According to r²SCAN, the (001) surface of LaZrCu in Cmcm (t_film = 4.9 Å) has an electron work function of 3.08 eV. According to LDA, the (010) surface of Ti₂VSi₂Ge in Cmmm (t_film = 12.8 Å) has an electron work function of 4.04 eV. At the r²SCAN level, the (110) surface of CaMgLa₂ in P4/mmm (t_film = 14.1 Å) shows an electron work function of 2.85 eV. At the optB88-vdW level, a two-dimensional crystal of TaWO₄ in Cm (1-layer) (remark: doubtful) shows an electron work function of 7.41 eV.